First-principles data

crystal & symmetry & system & functional & remark & result \\
\hline
Mg$_{5}$Pt$_{20}$Zn$_{13}$Sn$_{2}$ & P1 & well-separated dopants & hybrid DFT (HSE06) & doubtful: it includes the strain energy of another functional's geometry & energy of the pair relative to the two isolated defects 0.158 eV \\
CsRbCd$_{2}$Sb$_{2}$ & P4mm & - & MACE-MPA-0 (machine-learned potential) & - & cell volume per atom 37.3 A^3/atom \\
PtPd$_{6}$Cu & P4/mmm & - & DFT (r2SCAN) & - & density of states within about 0.4 eV of the Fermi energy 1.415 states/eV per atom \\
Cs$_{2}$Lu$_{2}$Bi$_{2}$S & I4/mmm & neutral cesium vacancy defect (Vac$_{Cs}$), 35-atom supercell & r2SCAN+SOC & - & density of states within about 0.4 eV of the Fermi energy 0.286 states/eV per atom \\